Simulation summary

1. monoclinic ZrO2, gallium incorporated on the zirconium sublattice paired with an oxygen vacancy defect, charge -2, spin 1/2, on the O site with 3 Zr at a mean 2.09 Å, about C1 symmetry, nucleus: Zr with 7 O at 2.05 to 2.28 Å, 3.38 Å from the atom with the most spin: DD-PBE0 on HSE06 geometries (remark: not checked against measurements) e²qQ/h (⁹¹Zr) -23.9 MHz